DFT results

With r2SCAN+rVV10, we obtain for the band of the torsion of CH3 bonded to N (one mode per cell) at the reacting site after the step Hf(NEtMe)4 → Hf(NEtMe)3* + NEtMe* on bare α-quartz SiO2(0001), closed by siloxane bridges (1.4 nm² surface cell) (remark: such values missed their lab check in r2SCAN+rVV10; the product may have lower forms; less sure, as it couples to atoms that were held) a harmonic wavenumber of 427 cm⁻¹.

With DFT-PBEsol, we obtain for the band of the umbrella of CH3 bonded to N (6 modes per cell) at the reacting site after the step O-H* + Hf(NMe2)4 → O-Hf(NMe2)3* + HNMe2 on fully passivated Ge(100)-2×1 with one OH on each dimer atom along one side of the row and one H on each along the other (1.3 nm² surface cell) (remark: the product may have lower forms) an intensity-weighted average harmonic wavenumber of 1380 cm⁻¹.

Calculations on Ti on Si's site next to interstitial H in β-Si3N4 (space group P63/m) (charge +1, C1 symmetry, local vibrational mode: the 2nd highest of 4, a bend or wag of H across its bond to N) with DFT-r2SCAN yield a harmonic wavenumber of 1388 cm⁻¹ and a harmonic vibrational frequency with one ¹⁴N atom 1.07 Å from the defect's H replaced by ¹⁵N of 1386 cm⁻¹.

With r2SCAN+rVV10, we obtain for the band of the bend of OH bonded to two Hf (the 4th highest in wavenumber of 4 such; one mode per cell) at the reacting site after the step O-H* + Hf(OMe)4 → O-Hf(OMe)3* + MeOH on hydroxylated monoclinic HfO2(-111), with 2.3 terminal OH and 2.3 bridging OH per nm² (1.3 nm² cell) (remark: such values missed their lab check in r2SCAN+rVV10; the product may have lower forms) a harmonic wavenumber of 772 cm⁻¹.